{"formula": "alpha-Al2O3", "sg": "R-3c", "case": "C on O's site next to La on Al's site, charge -1, spin 1/2, about C1 symmetry, nucleus: C with 3 Al at 1.89 to 1.96 Å and 1 La at 2.32 Å, part of the defect and with the most spin", "xc": "r2SCAN on HSE06 geometries", "spin-up minus spin-down electron count in the atom's Voronoi cell [electrons]": 0.739}
{"formula": "HfSiO₄", "sg": "I4₁/amd", "case": "Ti_Hf-P_Si complex, charge 0, spin 1/2, about C2v symmetry, nucleus: Ti with 8 O at 2.08 to 2.63 Å, part of the defect and with the most spin", "xc": "PBEsol on HSE06 geometries", "spin-up minus spin-down electron count in the atom's Voronoi cell [electrons]": 0.897}
{"formula": "C", "sg": "Fd-3m", "case": "Be on C's site next to Mg on C's site, charge 0, spin 1, about C3v symmetry, nucleus: C with 3 C at 1.49 to 1.51 Å and 1 Mg at 2.00 Å, with the most spin, mean of 3 alike", "xc": "r2SCAN on HSE06 geometries", "spin-up minus spin-down electron count in the atom's Voronoi cell [electrons]": 0.420}
{"formula": "zinc blende InP", "case": "Vac_P-Se_P complex, charge +1, spin 1/2, about C1 symmetry, nucleus: In with 3 P at 2.56 to 2.62 Å and 1 In at 3.29 Å, 4.1 Å from the atom with the most spin", "xc": "PBEsol on HSE06 geometries", "remark": "this charge is never the stable one", "spin-up minus spin-down electron count in the atom's Voronoi cell [electrons]": 0.149}
{"formula": "alpha-quartz SiO2", "sg": "P3221", "case": "As on Si's site next to Sn on Si's site, charge 0, spin 1/2, about C1 symmetry, nucleus: Si with 4 O at 1.60 to 1.63 Å, 3.18 Å from the atom with the most spin", "xc": "PBEsol on HSE06 geometries", "remark": "this charge is never the stable one", "spin-up minus spin-down electron count in the atom's Voronoi cell [electrons]": 0.009}
{"formula": "zinc blende GaAs", "case": "Vac_As-B_Ga complex, charge 0, spin 1/2, about Cs symmetry, nucleus: Ga with 3 As at 2.50 to 2.62 Å and 1 Ga at 2.86 Å, 4.15 Å from the atom with the most spin, mean of 2 alike", "xc": "HSE06", "remark": "this charge is never the stable one", "spin-up minus spin-down electron count in the atom's Voronoi cell [electrons]": 0.011, "local s-channel spin population (PAW-sphere projection) [electrons]": 0.003, "p-projected spin magnetization within the atom's PAW sphere [electrons]": 0.001, "d-orbital spin population in the atom's PAW sphere [electrons]": 0.002}
{"formula": "HfZrO4", "sg": "Pc", "case": "Si on Hf's site next to interstitial H, polar orthorhombic phase, Hf and Zr in alternate (001) planes, charge 0, spin 1/2, about C1 symmetry, nucleus: Si with 3 O at 1.64 to 1.66 Å, part of the defect and with the most spin", "xc": "DD-PBE0 on HSE06 geometries", "remark": "this charge is never the stable one", "spin-up minus spin-down electron count in the atom's Voronoi cell [electrons]": 0.389}
{"formula": "4H-SiC", "case": "Ti_Si-C_Si complex, 4H polytype, charge -1, spin 1/2, on the quasi-cubic site of Si and the quasi-cubic site of Si, about C1 symmetry, nucleus: Si with 4 C at 1.83 to 1.90 Å, 3.15 Å from the atom with the most spin", "xc": "HSE06", "spin-up minus spin-down electron count in the atom's Voronoi cell [electrons]": 0.009, "local s-channel spin population (PAW-sphere projection) [electrons]": 0.003, "p-projected spin magnetization within the atom's PAW sphere [electrons]": 0.003}
{"formula": "monoclinic HfO₂", "case": "Liᵢ-In_Hf complex, charge -1, spin 1/2, about C1 symmetry, nucleus: Hf with 7 O at 2.07 to 2.24 Å and 1 Li at 2.53 Å, with the most spin", "xc": "HSE06", "remark": "this charge is never the stable one", "spin-up minus spin-down electron count in the atom's Voronoi cell [electrons]": 0.303, "local s-channel spin population (PAW-sphere projection) [electrons]": 0.002, "p-projected spin magnetization within the atom's PAW sphere [electrons]": 0.003, "d-orbital spin population in the atom's PAW sphere [electrons]": 0.271}
{"formula": "zinc-blende SiGe", "sg": "F-43m", "case": "Cd on Si's site, an ordered alloy, charge -1, spin 1/2, about Cs symmetry, nucleus: Ge with 3 Si at 2.37 to 2.38 Å and 1 Cd at 2.63 Å, with the most spin", "xc": "r2SCAN on HSE06 geometries", "remark": "sensitive to the k-mesh", "spin-up minus spin-down electron count in the atom's Voronoi cell [electrons]": 0.258}
{"formula": "sinoite (Si₂N₂O)", "case": "Bi_Si defect, charge 0, spin 1/2, about C1 symmetry, nucleus: Si with 1 O at 1.63 Å and 3 N at 1.72 to 1.73 Å, 1.63 Å from the atom with the most spin", "xc": "PBEsol on HSE06 geometries", "spin-up minus spin-down electron count in the atom's Voronoi cell [electrons]": -0.001}
{"formula": "monoclinic Ga₂O₃", "case": "Zn_Ga-Fe_Ga complex, charge 0, spin 2, on the Ga site with 4 O at a mean 1.84 Å and the Ga site with 6 O at a mean 2.00 Å, about C1 symmetry, nucleus: Fe with 6 O at 1.75 to 2.13 Å, part of the defect and with the most spin", "xc": "PBEsol on HSE06 geometries", "spin-up minus spin-down electron count in the atom's Voronoi cell [electrons]": 3.154}
{"formula": "BN", "sg": "F-43m", "case": "Co on B's site, charge +1, spin 1/2, about Cs symmetry, nucleus: Co with 4 N at 1.74 to 1.75 Å, part of the defect and with the most spin", "xc": "DD-PBE0 on HSE06 geometries", "spin-up minus spin-down electron count in the atom's Voronoi cell [electrons]": 0.822}
{"formula": "wurtzite AlN", "case": "Nᵢ-Y_Al complex, charge +2, spin 1/2, about C1 symmetry, nucleus: Y with 6 N at 2.11 to 3.10 Å, part of the defect, 2.35 Å from the atom with the most spin", "xc": "HSE06", "spin-up minus spin-down electron count in the atom's Voronoi cell [electrons]": 0.008, "local s-channel spin population (PAW-sphere projection) [electrons]": -0.001, "d-orbital spin population in the atom's PAW sphere [electrons]": 0.007, "f-projected spin magnetization within the atom's PAW sphere [electrons]": 0.002}
{"formula": "zinc blende GaP", "case": "Zn_Ga-Zn_Ga complex, charge -1, spin 1/2, about C2v symmetry, nucleus: Ga with 4 P at 2.32 to 2.37 Å, 2.32 Å from the atom with the most spin, mean of 2 alike", "xc": "HSE06", "remark": "probably depends on the cell's size", "spin-up minus spin-down electron count in the atom's Voronoi cell [electrons]": -0.001, "local s-channel spin population (PAW-sphere projection) [electrons]": -0.003, "p-projected spin magnetization within the atom's PAW sphere [electrons]": -0.005, "d-orbital spin population in the atom's PAW sphere [electrons]": 0.007}
{"formula": "alpha-Ge", "case": "W_Ge defect, at the measured lattice, charge 0, spin 1, about Td symmetry, nucleus: Ge with 4 Ge at 2.45 Å, 4.03 Å from the atom with the most spin, mean of 12 alike", "xc": "PBEsol on HSE06 geometries", "spin-up minus spin-down electron count in the atom's Voronoi cell [electrons]": 0.019}
{"formula": "tetragonal SrTiO3", "sg": "I4/mcm", "case": "Re on Ti's site, charge 0, spin 3/2, about C4h symmetry, nucleus: Ti with 6 O at 1.93 to 1.96 Å, 3.92 Å from the atom with the most spin, mean of 6 alike", "xc": "PBEsol on HSE06 geometries", "remark": "some of the distortion may be the host's own", "spin-up minus spin-down electron count in the atom's Voronoi cell [electrons]": 0.076}
{"formula": "argutite (GeO₂)", "case": "W_Ge defect, charge +1, spin 1/2, about D2h symmetry, nucleus: Ge with 6 O at 1.85 to 1.92 Å, 2.95 Å from the atom with the most spin, mean of 2 alike", "xc": "r2SCAN on HSE06 geometries", "spin-up minus spin-down electron count in the atom's Voronoi cell [electrons]": 0.024}
{"formula": "cubic Y2O3", "sg": "Ia-3", "case": "N on O's site next to N on O's site, charge +3, spin 1/2, about C1 symmetry, nucleus: Y with 5 O at 2.15 to 2.31 Å and 1 N at 2.62 Å, 3.35 Å from the atom with the most spin", "xc": "PBEsol on HSE06 geometries", "spin-up minus spin-down electron count in the atom's Voronoi cell [electrons]": 0.017}
{"formula": "diamond cubic Si", "case": "Se_Si-Au_Si complex, charge +2, spin 1/2, about Cs symmetry, nucleus: Si with 4 Si at 2.35 to 2.36 Å, 3.76 Å from the atom with the most spin, mean of 2 alike", "xc": "DD-PBE0 on HSE06 geometries", "spin-up minus spin-down electron count in the atom's Voronoi cell [electrons]": 0.032}
{"formula": "hexagonal La2O3", "sg": "P-3m1", "case": "Hf on La's site next to interstitial O, charge 0, spin 1/2, about Cs symmetry, nucleus: La with 7 O at 2.33 to 2.92 Å, 5.27 Å from the atom with the most spin", "xc": "PBEsol on HSE06 geometries", "remark": "this charge is never the stable one", "spin-up minus spin-down electron count in the atom's Voronoi cell [electrons]": 0.001}
{"formula": "β-Si₃N₄", "case": "Ti_Si-C_Si complex, charge -1, spin 1/2, about Cs symmetry, nucleus: Si with 4 N at 1.71 to 1.73 Å, 3.15 Å from the atom with the most spin", "xc": "r2SCAN on HSE06 geometries", "spin-up minus spin-down electron count in the atom's Voronoi cell [electrons]": 0.005}
{"formula": "zircon (ZrSiO₄)", "case": "Y_Zr-Al_Si complex, charge -1, spin 1/2, about Cs symmetry, nucleus: Si with 4 O at 1.62 to 1.63 Å, 3.41 Å from the atom with the most spin", "xc": "DD-PBE0 on HSE06 geometries", "spin-up minus spin-down electron count in the atom's Voronoi cell [electrons]": 0.000}
{"formula": "wurtzite ZnO", "sg": "P63mc", "case": "Cu on Zn's site next to Mg on Zn's site, charge +1, spin 1, about C1 symmetry, nucleus: Cu with 4 O at 1.89 to 1.90 Å, part of the defect and with the most spin", "xc": "DD-PBE0 on HSE06 geometries", "spin-up minus spin-down electron count in the atom's Voronoi cell [electrons]": 0.996}